DFT results

[r²SCAN+rVV10//PBE0-D3(BJ)] gas-phase reaction cyclo[C(CH3)CH2CH2CH2CH2CH] → cyclo[C(CH3)CHCH2CH2CHCH] + H2 (remark: the same calculation in ωB97M-V missed its lab check on main-group barriers): activation enthalpy of an individual reaction step at 298 K = 235.5 kJ mol⁻¹
[transition-state theory on rev-vdW-DF2//r²SCAN+rVV10] α-cristobalite SiO2(101) with single silanols (one OH per surface Si) at 4.9 per nm², reaction O-H* + B2H6 → O-B2H5* + H2 (first ligand exchange), in-plane supercell area 1.63 nm² (remark: r2SCAN+rVV10 missed its lab check on barriers; a lower path may exist; other bonds change too): log10 of the reaction rate per free site in s⁻¹ from the gas at 1 Torr and 100 °C = -7.2, log10 of the reaction rate per free site in s⁻¹ from the gas at 1 Torr and 200 °C = -5.3, log10 of the reaction rate per free site in s⁻¹ from the gas at 1 Torr and 300 °C = -4.0, log10 of the reaction rate per free site in s⁻¹ from the gas at 1 Torr and 400 °C = -3.1, base-10 logarithm of the rate constant (s⁻¹) at 100 °C, with the adsorbed state as the initial state = 0.0, base-10 logarithm of the rate constant (s⁻¹) at 200 °C, with the adsorbed state as the initial state = 2.4
[PW6B95-D3(BJ)//ωB97X-D3(BJ)] vapor-phase oxidative addition (OA) step CuI + NH3 → CuH(NH2)I (remark: the same calculation in ωB97M-V missed its lab check on activation energies): activation enthalpy at 298 K relative to the separated reactants on the triplet surface = 271.4 kJ mol⁻¹
[r²SCAN+rVV10] tetragonal (P42/nmc) ZrO2 with Ge on 3.12% of the cation sites and uncompensated vacancies on 3.12% of the O sites, stress-free, one quasi-random Zr31GeO62 cell: V per cation = 33.53 Å³
[RPBE on rescaled rev-vdW-DF2 geometries] single Si-for-Ni substitution 0.5 Å deep in the Ni/Si-terminated NiSi(111) slab, cell edges b₀ < a₀ < c₀ (remark: the same calculation in rev-vdW-DF2 missed its lab check on pure metals; a host atom moved far off its site): E_sub (Si from Si(s), Ni to FM Ni(s)) = 0.86 eV, seg. energy (ref. like site at depth 4.0 Å, negative favors this site) = -1.41 eV
[HISS] N occupying the oxygen site in a-InGaZnO4, on O site, pre-defect bond distances to Ga/In/In = 1.82/2.10/2.11 Å, E_C − E_F = 0, w.r.t. ½N2 and ½O2 (remark: a learned potential made the glass; not checked against measurements, and a related check on crystals missed; one site in one model): ΔE_f (charge +1) = 6.51 eV, ΔE_f (charge -1) = 4.04 eV
[rev-vdW-DF2] the reaction Ni(acac)* → Ni(CH3C(O)CHC(CH2)O)* + H* on Ni(111), acac: acetylacetonate (remark: this method missed its lab check): activation energy from the adsorbed reactant = 0.46 eV
[RPBE//rev-vdW-DF2] surface decomposition of CH2NH* to CHNH* + H* on the Si termination of NbSi2(10-12): activation energy from the adsorbed reactant = 0.79 eV, apparent activation energy relative to the gas-phase reactant = -0.34 eV
[DFT-r2SCAN] β-Ga2O3 (C2/m), interstitial N, in its lowest form at each charge (remark: not checked against measurements): acceptor ionization energy (0/−) = 1.85 eV, pressure coefficient of the (0/-1) transition level relative to the valence band maximum = -7 meV/GPa, pressure coefficient of E_C − ε(0/-1) = 52 meV/GPa
[DFT-r2SCAN] Re on Ta's site in amorphous TaN, mean over sites (remark: a learned potential made the glass): Q_B(Re) = 0.90 e, Bader volume of Re = 14.5 Å³, Re magmom = 0.0 μB, d_NN of Re = 2.06 Å
[RPBE + transition-state theory with a kT/h prefactor] a C dangling bond (backed by three C, a C on a Si site of the top layer) near the interface of SiO2 on the polar faces of 4H-SiC (model 4), 0.9 Å into the 4H-SiC from interface 1, the Si face, (0001), of 4H-SiC against SiO2, total charge 0, reaction: C• + H2S → C-SH + H (remark: one path at one site in one model; the released atom ends up bonded, not free; not checked against measurements): log10 k_f (k_f in s⁻¹, ZPE-corrected) at 125 °C = 1.2, log10 k_f (k_f in s⁻¹, ZPE-corrected) at 400 °C = 6.2, common logarithm of the zero-point-corrected back-reaction rate in s⁻¹ at 125 °C = -12.8, common logarithm of the zero-point-corrected back-reaction rate in s⁻¹ at 400 °C = -2.1
[rev-vdW-DF2] transition state for diffusion of F into the Si-terminated C54-TiSi2(111) surface, axes a < b < c, the most weakly bound atom of an adsorbed layer of 10.3 F atoms/nm² (7 per cell), with the others left on the surface, between its most stable site on the surface and that up to 2.15 Å deep (remark: the clean surface is partly reconstructed; the layer reconstructs the surface, and other reconstructions may be lower; a whole plane shifted sideways, so it may depend on the slab's size; the saddle leads to a state with a displaced host atom): frequency ν of the softer of the two F vibrations perpendicular to the diffusion path, host held fixed = 202 cm^-1, higher frequency of the two F modes orthogonal to the reaction coordinate in a rigid host = 394 cm^-1
[CCSD(T)//ωB97X-D3(BJ)] gas-phase formation of WO(SiH3)F3 and HF from WOF4 and SiH4 by silylation (remark: not checked against measurements): enthalpy of reaction at 298 K = 124.2 kJ mol⁻¹
[HISS] a Ga dangling bond (backed by three N) near the interface of SiO2 on the polar faces of Al0.25Ga0.75N, 0.6 Å into the Al0.25Ga0.75N from interface 1, the metal face, (0001), of Al0.25Ga0.75N against SiO2, total charge 0, reaction: Ga• + H2O → Ga-OH + H (remark: one path at one site in one model; the released atom ends up bonded, not free; an end point may not be fully relaxed; may include a change elsewhere in the stack; the end is hardly a minimum; the reactants have a lower arrangement; the products have a lower arrangement; not checked against measurements): energy change of the reaction (products minus reactants) = 1.97 eV
[DFT-r2SCAN] a-In-Ga-O (cation ratio In:Ga = 1:1), O atom (bonded to 3 In and 1 Ga; 3.84 Å from the defect) at interstitial H (charge +1; as a hydroxyl; nearest metals In at 2.6 Å, In at 2.7 Å, Ga at 2.8 Å, In at 2.8 Å and Ga at 2.9 Å) (remark: not checked against measurements; a learned potential made the glass; without the cell's charged background, about 0.2 eV higher per unit of positive charge; with the core hole its sign may differ): initial-state O 1s core-level binding energy shift relative to the O average in the defect-free film = 0.12 eV, initial-state O 1s core-level shift (CLS) from the same atom's binding energy in the pristine structure = 0.11 eV
[RPBE//rev-vdW-DF2] tetragonal W5Si3: enthalpy of formation = -0.1 eV per atom [experiment: formation enthalpy = -170 kJ/mol]